DFT results

Crystal & System & Method & Remark & Result \\
\hline
GaPSb (43.75% Sb)/CdMgS (12.5% Cd) grown on GaAs(110) & - & HSE06+SOC & - & E$_{v}$(GaP$_{0.5625}$Sb$_{0.4375}$) - E$_{v}$(Cd$_{0.125}$Mg$_{0.875}$S) 2.740 eV; theoretical band gap E$_{g}$ of GaP$_{0.5625}$Sb$_{0.4375}$ 1.209 eV; theoretical band gap E$_{g}$ of Cd$_{0.125}$Mg$_{0.875}$S 4.055 eV \\
PdSn–β-Ga$_{2}$O$_{3}$(001) interface & - & r2SCAN with HSE06 band edges & this method failed its lab check & Schottky barrier to the conduction band 1.37 eV; Schottky barrier to the valence band 2.81 eV \\
tetragonal NbPd$_{3}$(001)/orthorhombic PdS$_{2}$(001) interface & - & r2SCAN+rVV10 & this method failed a lab check: work of separation & work of separation (WoS) 2.38 J/m^2 \\
LaSi–3C-SiC(100) interface & - & r2SCAN with HSE06 band edges & this method failed its lab check & Schottky barrier to the conduction band 0.37 eV; Schottky barrier to the valence band 1.85 eV \\
GaN/amorphous Dy$_{0.9}$Si$_{0.1}$O$_{1.55}$ interface & - & r2SCAN with hybrid band edges & a learned potential made the glass; this method failed a lab check: barrier for electrons; 4f levels left out & CBO (Dy$_{0.9}$Si$_{0.1}$O$_{1.55}$ relative to GaN) 1.385 eV \\
SrVO$_{3}$–AlAs(001) interface & - & r2SCAN with HSE06 band edges & this method failed its lab check & Schottky barrier to the conduction band 1.43 eV; Schottky barrier to the valence band 0.56 eV \\
Al in place of Si at the interface of Ti3SiC2(0001) on 4H-SiC(0001) & 3.05×10¹⁴ per cm² & r2SCAN meta-GGA & the reference site may not be converged; a lone dopant may differ; an idealized interface; this method failed its lab check on Si and Ge & impurity segregation energy at the interface with respect to the 4H-SiC bulk -0.93 eV; impurity segregation energy (interface minus bulk Ti$_{3}$SiC$_{2}$) 0.12 eV; E$_{seg}$(from bulk 4H-SiC) − E$_{seg}$(from bulk Ti$_{3}$SiC$_{2}$) -1.05 eV \\
cubic SrS(100) deposited on orthorhombic ThSe$_{2}$(100) & - & r2SCAN+rVV10 with HSE06 band edges & - & E$_{v}$(SrS) - E$_{v}$(ThSe$_{2}$) 0.73 eV; E$_{c}$(SrS) - E$_{c}$(ThSe$_{2}$) 3.10 eV \\
P21/m Zn3Mo2O9(001) on I41/a CaWO4(001) & - & r2SCAN+rVV10 with HSE06 band edges & - & E$_{v}$(Zn$_{3}$Mo$_{2}$O$_{9}$) - E$_{v}$(CaWO$_{4}$) 1.15 eV; E$_{c}$(Zn$_{3}$Mo$_{2}$O$_{9}$) - E$_{c}$(CaWO$_{4}$) -0.02 eV \\
PdZn–SiGe(110) interface & - & r2SCAN meta-GGA & - & specific interfacial energy 0.68 J/m^2 \\
film of AlMn on amorphous HfSiO$_{4}$ & - & r2SCAN with HSE06 band edges & a learned potential made the glass; doubtful & Schottky barrier to the valence band 4.964 eV \\
F-43m GaAs(110) on I-42d CuGaSe2(110) & - & r2SCAN+rVV10 & this method missed its lab check & E$_{c}$(GaAs) - E$_{c}$(CuGaSe$_{2}$) 0.29 eV \\